r²SCAN predicts that an O atom (bonded to 2 In and 1 Ga; 3.36 Å from the defect) at an O vacancy holding one H (charge -1; as H on metal; the missing O was bonded to 2 In and 1 Ga; nearest metals Ga at 1.7 Å, In at 2.6 Å, Ga at 3.2 Å, Zn at 3.3 Å and In at 3.5 Å) in InGaZnO<sub>4</sub> in a low-density amorphous state at 4.75 g/cm³ (remark: such values missed their lab check; a learned potential made the glass; it may ionize in a larger cell; metals trap two of the electrons, and in HSE06 such forms are almost never as stable as charge +1; the sign means little, as η is near 1) has an oxygen-17 quadrupolar coupling C_Q of 4.15 MHz and a η<sub>Q</sub> of 0.96.